Computed values

1. ordered VBr1.5Cl1.5 (P1): r²SCAN+U+rVV10 electron DOS effective mass 27 m0, electron effective density of states (Nc) at 300 K 3.5e+21 cm^-3, energy of the next same-spin conduction band above the lowest conduction band 0.00 eV, effective mass of holes 5.6 m0, m_h* (DOS) 10 m0, N_v at 300 K 8.1e+20 cm^-3
2. ordered Hg0.5Zn0.5O (Pna2_1): DFT (r2SCAN) mean Bader charge on mercury atoms 0.93 e, mean Bader charge on zinc atoms 1.33 e, mean Bader charge on oxygen atoms -1.13 e
3. Ba2Pt4Sn3As (P-4m2): DFT (r2SCAN) intraband plasma frequency 3.94 eV, RMS Fermi velocity 5.31 ×10⁵ m/s, resistivity–mean free path product (ρλ) 18.0 ×10⁻¹⁶ Ω m², minimum plasma energy ħω_p 2.04 eV, maximum plasma frequency 4.60 eV, ρ_0λ along the best axis 12.8 ×10⁻¹⁶ Ω m²
4. AgHfVO5 (C2/c): DFT (r2SCAN) m*_h (10° off [101]) 4.8 m0, hole effective mass along the b axis 6.9 m0, m*_h (13° off [10−1]) 7.8 m0
5. C-type aluminum metaphosphate (Cc): DFT (r2SCAN) m_h at 19° to the (100) plane normal 4.9 m0, m* of holes at 19° from the c-axis 30 m0
6. Sc2Pd9Sb (P4/mmm): DFT (r2SCAN) average volume of scandium atoms by Bader partitioning 9.9 Å^3, average volume of palladium atoms by Bader partitioning 17.1 Å^3, average volume of antimony atoms by Bader partitioning 16.9 Å^3
7. BaMg4Sn3 (P4/mmm): DFT (r2SCAN) 5p orbital population per Ba atom (occupied states) 6.0, mean energy of the filled barium 5p states measured from the Fermi level -14.23 eV, 5s orbital population per Sn atom (occupied states) 1.7, mean energy of the filled tin 5s states measured from the Fermi level -7.73 eV, 5p orbital population per Sn atom (occupied states) 4.2, mean energy of the filled tin 5p states measured from the Fermi level -2.35 eV
8. Pd2Au3Sn2 (C2/m): DFT (r2SCAN) ρ × λ (worst axis) 15.7 ×10⁻¹⁶ Ω m²
9. C17H14Cl2N2O2 (P-1): hybrid DFT (HSE06) calculated E_g (direct) 2.17 eV, calculated E_gap with SO coupling 2.02 eV
10. LuFe2Si2 (I4/mmm): DFT (r2SCAN) average volume of lutetium atoms by Bader partitioning 13.9 Å^3, average volume of iron atoms by Bader partitioning 13.0 Å^3, average volume of silicon atoms by Bader partitioning 17.5 Å^3
11. CsPaV2O8 (P-3m1): r²SCAN + SOC VB spin splitting 0.00 meV, α (VB spin splitting) 0.00 eV Å, spin splitting Δ_CB 0.00 meV, spin-splitting strength α in the conduction band 0.00 eV Å
12. Ti2MoGa3 (Cmmm): DFT (r2SCAN) K_0 146 GPa
13. Ba5Ru2O9(O2) (C2/c): DFT (r2SCAN) hole effective mass along the b axis 7.5 m0, effective mass of holes at 4° to the a-axis 19 m0
14. Cs8Au5I (I-4): DFT (r2SCAN) ρ × λ (worst axis) 90.5 ×10⁻¹⁶ Ω m²
15. CoRh4Zn2Ge (P4/mmm): DFT (r2SCAN) V_zz at the Co nucleus -13.4 ×10²¹ V/m², asymmetry parameter η of the Co EFG tensor 0.00, unsigned quadrupole coupling constant (QCC) of Co 136 MHz, highest nuclear quadrupole resonance frequency of cobalt 29.1 MHz, V_zz at the Rh nucleus 1.68 ×10²¹ V/m², asymmetry parameter η of the Rh EFG tensor 0.01
16. Sc4Si2C (C2/m): DFT (r2SCAN) modulus of rigidity 64.7 GPa, Young's modulus 160 GPa, Poisson's ratio 0.24, calculated density 3.37 g cm⁻³, bulk modulus (K) 100 GPa, elastic anisotropy index Aᵁ 1.2
17. Y2Ti4In3C3 (C2/c): DFT (r2SCAN) average volume of yttrium atoms by Bader partitioning 15.5 Å^3, average volume of titanium atoms by Bader partitioning 10.6 Å^3, average volume of indium atoms by Bader partitioning 27.5 Å^3, average volume of carbon atoms by Bader partitioning 15.6 Å^3
18. NpO(PO4) (Pnma): DFT (r2SCAN) effective mass of electrons along the crystallographic a axis 2.2 m0, effective electron mass in the b direction 8.6 m0
19. YTiNi2 (P4/mmm): DFT (r2SCAN) intraband plasma frequency 4.36 eV, RMS Fermi velocity 4.35 ×10⁵ m/s, resistivity–mean free path product (ρλ) 12.2 ×10⁻¹⁶ Ω m², minimum plasma energy ħω_p 2.85 eV, maximum plasma frequency 4.95 eV, ρ_0λ along the best axis 9.55 ×10⁻¹⁶ Ω m²
20. RhSbSe3 (Pnma): r²SCAN + SOC VB spin splitting 0.00 meV, α (VB spin splitting) 0.00 eV Å, spin splitting Δ_CB 0.00 meV, spin-splitting strength α in the conduction band 0.00 eV Å
21. SrLaPd4Si4 (P4/mmm): DFT (r2SCAN) imaginary part of the dielectric constant due to interband transitions at 3 eV 7.3, imaginary part of the dielectric constant due to interband transitions at 5 eV 7.1
22. CsCaYBr6 (P-31c): r²SCAN+rVV10 C11 26.5 GPa, C12 15.6 GPa, C13 9.9 GPa, C33 7.5 GPa, C44 6.5 GPa, C15 3.7 GPa
23. C18H26F12HgN2P2S2 (P-1): r²SCAN+rVV10 2p orbital population per N atom (occupied states) 2.5, band center ε_2p − E_VBM of occupied N states -6.69 eV, 1s orbital population per H atom (occupied states) 0.7, band center ε_1s − E_VBM of occupied H states -5.75 eV, 5d orbital population per Hg atom (occupied states) 9.9, band center ε_5d − E_VBM of occupied Hg states -6.28 eV
24. CuFeCr4Se4S4 (F-43m): DFT (r2SCAN) convex hull distance ΔE_hull 22 meV/atom, cohesive energy (E_coh) 3.99 eV/atom, calculated density 4.83 g cm⁻³
25. TaRuS4 (Pmn21): r²SCAN+rVV10 DOS at the Fermi level (SOC included) 0.18 per eV per atom, cohesion energy calculated with SO coupling 5.32 eV/atom
26. YSc3Ir4 (P4/mmm): DFT (r2SCAN) DOS at the Fermi level (SOC included) 0.28 per eV per atom, cohesion energy calculated with SO coupling 6.21 eV/atom
27. SrSnV2O8 (P-3m1): DFT (r2SCAN) convex hull distance ΔE_hull 33 meV/atom, cohesive energy (E_coh) 5.65 eV/atom, calculated density 3.93 g cm⁻³, formation energy E_f calculated with spin–orbit coupling (SOC) -2.559 eV/atom
28. Y2ZrAl (Imm2): DFT (r2SCAN) unscreened free-electron (Drude) plasma energy 3.14 eV, lowest bare plasma energy over all polarisations 2.51 eV, energy of the lowest plasmon mode 13.74 eV, solar absorptance at zero transmittance 43 %, light transmittance τ_v of a 10 nm layer 22 %, hyperbolic bandwidth 0.00 eV
29. VCoRh (Cm): DFT (r2SCAN) mean Bader charge on vanadium atoms 1.14 e, mean Bader charge on cobalt atoms -0.21 e, mean Bader charge on rhodium atoms -0.93 e
30. YPtCuSi2 (I-4m2): DFT (r2SCAN) hyperbolic bandwidth 0.00 eV, absorptive part ε_2 of the interband dielectric function averaged from 800 to 2500 nm 24
31. RbCdNpTe3 (P2_1/m): r²SCAN+rVV10 magnitude of the Np spin magnetic moment with spin-orbit coupling 3.69 Bohr magnetons, total m_s (with SOC) 3.88 μB per formula unit
32. Hf2ZrPd3 (P4/mmm): DFT (r2SCAN) μ_Zr 0.33 Bohr magnetons